| Formula | Case | Method | Remark | Initial-state O 1s binding-energy shift (relative to its element's mean in the defect-free film) [eV] | Initial-state O 1s binding-energy shift (relative to the same atom without the defect) [eV] |
|---|---|---|---|---|---|
| low-density amorphous InGaZnO$_4$ (5.53 g/cm³) | O atom (bonded to 1 In, 1 Ga and 1 Zn; 2.56 Å from the defect) at an O vacancy holding two H (charge +2; as one H on metal and a hydroxyl; the missing O was bonded to 1 In and 2 Ga; nearest metals Ga at 1.7 Å, In at 2.2 Å, Ga at 2.5 Å, Zn at 3.0 Å and Ga at 3.5 Å) | DFT (r2SCAN) | not checked against measurements; a learned potential made the glass; without the cell's charged background, about 0.2 eV higher per unit of positive charge; with the core hole its sign may differ | -0.31 | 0.08 |